compound; space group; method; remark; result
orthorhombic ordered In0.8Ga0.2P0.2As0.8; Imm2; r2SCAN+SOC; doubtful: the gap is so narrow that the bands may be inverted; hole effective mass mh* harmonically averaged over directions 0.047 m_0
tetragonal Nb2FePtSn2; I-42d; DFT-PBEsol; -; "hole effective mass mh* harmonically averaged over directions 1.113 m_0; Hill shear modulus 70.42 GPa; Young's modulus (Voigt–Reuss–Hill average) 186.1 GPa; C11 276.1 GPa; C12 128.1 GPa"
tetragonal ordered NaIn0.5Ga0.5Se2; I-42m; DFT-r2SCAN; -; hole effective mass mh* harmonically averaged over directions 1.181 m_0
half-Heusler ZrIrSb; -; mBJ; -; hole effective mass mh* harmonically averaged over directions 0.357 m_0
Sc5AuS8; F-43m; DFT (LDA); -; hole effective mass mh* harmonically averaged over directions 0.705 m_0
cubic ordered Mg2Sn0.5Si0.5O4; F-43m; DFT-PBEsol; doubtful; hole effective mass mh* harmonically averaged over directions 3.393 m_0
orthorhombic RuAsP; Pmn2_1; rev-vdW-DF2; -; hole effective mass mh* harmonically averaged over directions 0.309 m_0
rhombohedral Y2TeH4; R-3m; DFT-HSE06; doubtful; hole effective mass mh* harmonically averaged over directions 0.156 m_0
rhombohedral Pb2CdSnS4; R3m; optB88-vdW; -; hole effective mass mh* harmonically averaged over directions 0.304 m_0
monoclinic InAl5GaP4Sb3; Cm; DFT-PBEsol; -; "hole effective mass mh* harmonically averaged over directions 0.320 m_0; Hill shear modulus 35.46 GPa; Young's modulus (Voigt–Reuss–Hill average) 90.16 GPa; maximum phonon frequency at Γ (simulation cell) 422.4 cm-1; ΔE_mix vs. Cm InGa6P4Sb3 and Cm InAl6P4Sb3 6.514 meV/atom; Poisson's ratio νH in the Hill approximation 0.271"
rhombohedral MgY2SnO6; R-3; OFR2; -; hole effective mass mh* harmonically averaged over directions 1.806 m_0
SbSeO; I4/mmm; rMGGAC; doubtful: the gap is so narrow that the bands may be inverted; hole effective mass mh* harmonically averaged over directions 0.541 m_0